DFT results

H/Si(111) at a coverage of one H on every top-layer Si atom, etch step (*Si)SiH2F + H(g) → *Si• + SiH3F(g) (H• breaking the last Si-Si back bond), 1.15 nm² cell by rev-vdW-DF2//r2SCAN+rVV10 (remark: not checked against measurements) => energy of adsorption before reaction (negative = favourable) -0.04 eV, E_rxn (non-interacting products minus non-interacting reactants) -1.06 eV, reaction energy before product desorption (relative to isolated reactants) -1.29 eV, E_des of the gaseous product 0.23 eV
hydroxylated monoclinic ZrO2(001) surface bearing 7.5 bridging OH per nm², reaction O-Ti(OiPr)3* + H2O → O-Ti(OH)(OiPr)2* + iPrOH (co-reactant's ligand exchange; following O-H* + Ti(OiPr)4 → O-Ti(OiPr)3* + iPrOH; the grafted Ti is bonded to two O and one OH of the surface), 1.07 nm² cell by HSE06-D3(BJ)//r2SCAN+rVV10 (remark: not checked against measurements) => pre-reaction adsorption energy (negative = energetically favorable) -0.84 eV, E_rxn (non-interacting reactants to non-interacting products) 0.37 eV, reaction energy ΔEr before product desorption, referenced to the separated reactants -0.66 eV, energy required to desorb the gaseous product 1.03 eV
non-crystalline Si3N4 with surface concentrations [NH2] = 4.3 nm⁻² and [NH] = 4.3 nm⁻², etch step (*N)2SiF2 + HCl(g) → (*N)SiClF2 + *NH (HCl breaking the Si-N back bond; once the site has reacted with 1 HF), at the Si that starts bonded to F at 1.59, F at 1.60, N at 1.71 and N at 1.73 Å, whose 1.71 Å bond breaks, 1.16 nm² cell by RPBE//r2SCAN+rVV10 (remark: not checked against measurements; a proton is already shared or passed in the adsorbed state; one patch of a glass that a learned potential made; one site of one small amorphous model; the surface is metastable, as it has a lower form) => energy of adsorption before reaction (negative = favourable) -0.39 eV
hydroxylated rutile SnO2(110), with 4.7 terminal OH and 4.7 bridging OH per nm², reaction O-H* + SnCl2 → O-SnCl* + HCl (first ligand exchange), 1.29 nm² cell by rev-vdW-DF2//r2SCAN+rVV10 (remark: not checked against measurements; other bonds change too; sensitive to the slab's thickness) => ΔE_ads before reaction (negative if bound) -1.23 eV
Ge(111), with one H on each top Ge atom, etch step (*Ge)3GeBr + HBr(g) → (*Ge)2GeBr2 + *GeH (HBr breaking the Ge-Ge back bond), 1.25 nm² cell by HSE06-D3(BJ)//r2SCAN+rVV10 (remark: not checked against measurements) => energy of adsorption before reaction (negative = favourable) -0.29 eV, energy change on forming the product from the separated reactants 0.45 eV
bare monoclinic HfO2(-111), ligand transfer O* + SiF4 → O-SiF3* + F*, which hands F to a top Hf atom (originally bonded to 6 O), 1.31 nm² cell by r2SCAN+rVV10 (remark: not checked against measurements) => adsorption energy of the reactant in the initial state, negative when bound -2.07 eV, energy of the product relative to the separated reactants -2.06 eV, ΔE_rxn (separated reactants → product, most favourable site found) -2.20 eV
clean TiO2-terminated (001) surface of tetragonal SrTiO3, etch step CCl4(g) → CCl3 (on 2 Ti) + Cl (on 1 Ti), where the CCl3 is held only through its Cl, with no bond from its C to the surface (CCl4 breaking its C-Cl bond), 1.21 nm² cell by rev-vdW-DF2//r2SCAN+rVV10 (remark: not checked against measurements) => adsorption energy of the reactant in the initial state, negative when bound -0.55 eV, energy of the product relative to the separated reactants 0.40 eV, ΔE of the same dissociation (separated reactants → most stable product found, not necessarily bonded as written) -2.46 eV
α-AlF3(11-20) surface, ligand transfer F* + AlCl(CH3)2 → CH3* + AlFCl(CH3), which hands CH3 to a top Al atom (originally bonded to 5 F), 1.39 nm² cell by ωB97M-V//r2SCAN+rVV10 (remark: not checked against measurements) => adsorption energy of the reactant in the initial state, negative when bound -2.29 eV, energy of the separated products relative to the separated reactants -0.17 eV, ΔE from separated reactants to adsorbed products, prior to desorption -2.55 eV, energy change on desorption of the gaseous product 2.37 eV
bare W(110), reaction MoO2Cl2 → MoOCl2* + O* (dissociative adsorption), 1.13 nm² cell by r2SCAN+rVV10 (remark: not checked against measurements) => ΔE_ads before reaction (negative if bound) -5.16 eV
clean GaP(110), reaction NH3(g) → NH2* + H* (dissociative adsorption; NH2 goes to the Ga atom and H to the P atom) at two bonded surface atoms (bare Ga and bare P), 1.25 nm² cell by rev-vdW-DF2//r2SCAN+rVV10 (remark: not checked against measurements) => pre-reaction adsorption energy (negative = energetically favorable) -1.31 eV, E(product) − E(separated reactants) -0.41 eV
amorphous InGaZnO4 surface with 6.9 OH groups per square nanometer, reaction O-H* + InCp → O-In* + CpH (first ligand exchange), 1.16 nm² cell by r2SCAN+rVV10 (remark: not checked against measurements; a ligand has slipped in that state; one patch of a glass that a learned potential made) => pre-reaction adsorption energy (negative = energetically favorable) -1.06 eV
fluorinated bixbyite In2O3(111), with 3.4 F per nm², ligand transfer F* + Al(CH3)3 → CH3* + AlF(CH3)2, which hands CH3 to a top In atom (originally bonded to 3 O and 3 F; already with 2 CH3 in place of as many F; already 2.7 Å from its original site), 1.78 nm² cell by rev-vdW-DF2//r2SCAN+rVV10 (remark: not checked against measurements; the reagent may bind far more strongly at the surface's O) => adsorption energy of the reactant in the initial state, negative when bound -1.53 eV